nitrogen substituting for oxygen in amorphous InGaZnO₄ with a low density of 5.24 g/cm³, at an O site originally bonded to Ga at 1.82 Å, Ga at 1.89 Å, Zn at 2.03 Å | HISS (remark: a learned potential made the glass; not checked against measurements, and a related check on crystals missed; a single hole may be bound too weakly; one site in one model) | effective correlation energy U: 1.22 eV
an O vacancy near the interface of SiO2 on 4H-SiC(1-100), 2.6 Å into the amorphous SiO2 from interface 2, at a site bonded to 2 Si | DFT-HSE06 (remark: one site in one model; this method missed its lab check) | U_eff (q = +1): -0.71 eV
O at an interstitial site in a-Ga₂O₃, at a site where it rests at charge 0 as a peroxide ion, with O bonded to Ga at 1.97 Å, Ga at 1.98 Å, and O bonded to Ga at 1.94 Å, Ga at 1.95 Å | HISS (remark: a learned potential made the glass; not checked against measurements, and a related check on crystals missed; a single hole may be bound too weakly; one site in one model) | effective correlation energy U: -0.71 eV
Si vacancy near the SiO₂/Si(001) interface (model 3), 8.8 Å into the Si from interface 2, at a site bonded to 4 Si | DFT-r2SCAN (remark: one site in one model; a nearby site is lower; a lower state of another sort isn't counted; the defect moves or rebonds away from this site; the carrier is trapped on other atoms nearby; the same calculation in HSE06 missed its lab check) | U_eff (q = -1): 0.38 eV | U_eff (q = -2): 0.63 eV
oxygen interstitial close to the amorphous Al₂O₃/amorphous InGaZnO₄ interface, 5.0 Å into the amorphous Al2O3 from interface 2, bonded to 2 Al + 1 O at charge 0, bonded to 3 Al at charge -2 | DFT-HSE06 (remark: one site in one model; not converged with the cell's size; this method missed its lab check) | U_eff (q = -1): -0.55 eV
V_O defect in the interface region of a-SiO₂ on a-InGaZnO₄, 1.2 Å into the amorphous InGaZnO4 from interface 2, at a site bonded to 3 In | DFT-HSE06 (remark: one site in one model; an unsure charge correction; this method missed its lab check) | U_eff (q = 0): 1.73 eV